{"compound": "asymmetric 52.2° grain boundary (5 -11 3)/(-5 -9 7) (Σ31) in CsCl-type NiAl", "method": "GGA-PBEsol", "remark": "not checked against measurements; may depend on the cell's size", "grain boundary energy [J/m²]": 1.19}
{"compound": "gas-phase reaction Pb(NEtMe)4 → PbH(NEtMe)3 + MeN=CHMe", "method": "ωB97M(2)//PBE0-D3(BJ)", "remark": "not checked against measurements", "reaction enthalpy at 298 K [kJ/mol]": 59.1}
{"compound": "bare GaAs(110) surface", "system": "reaction Al(CH3)3(g) → Al(CH3)2* + CH3* (dissociative adsorption; Al(CH3)2 goes to the Ga atom and CH3 to the As atom) at two top atoms that surface each other across a trough (bare Ga and bare As), 1.35 nm² cell", "method": "r²SCAN+rVV10", "remark": "this method missed its lab check on barriers", "activation barrier (from the adsorbed state) [eV]": 2.28, "transition-state energy (relative to the separated reactants) [eV]": 1.05, "reverse barrier [eV]": 1.06}
{"compound": "RhSi", "space_group": "P213", "system": "free-standing 0.84 nm diameter [100] nanowire, 20 atoms per repeat, as Rh10Si10", "method": "r2SCAN meta-GGA", "remark": "not checked against measurements", "excess energy over the bulk crystal (0 K) [eV/atom]": 0.687, "excess energy per nominal surface area (0 K) [J/m²]": 1.79}